DFT results

formula	case	method	remark	E − E_Pca2_1 [meV per formula unit]
antipolar orthorhombic (Pbca) HfO2 with La on 12.5% of the cation sites and Nb on 12.5% of the cation sites	stress-free, one quasi-random Hf24La4Nb4O64 cell	r²SCAN+rVV10	not checked against measurements	-6.0
antipolar orthorhombic (Pbca) ZrO2 with Gd on 12.5% of the cation sites and Nb on 12.5% of the cation sites	stress-free, one quasi-random Zr24Gd4Nb4O64 cell	PBEsol	not checked against measurements	-6.7
P42/nmc tetragonal Hf₀.₅Zr₀.₅O₂, Sm on 6.25% of cation sites, compensating O vacancies on 1.56% of O sites	σ = 0, single SQS configuration, Hf₁₅Zr₁₅Sm₂O₆₃	r²SCAN+rVV10	this method missed its lab check; the tetragonal cell is distorted, and is tetragonal only on average	14.8
monoclinic (P21/c) HfO2 with Al on 3.12% of the cation sites and F on 1.56% of the anion sites	stress-free, one quasi-random Hf31AlO63F cell	LDA	not checked against measurements	-49.5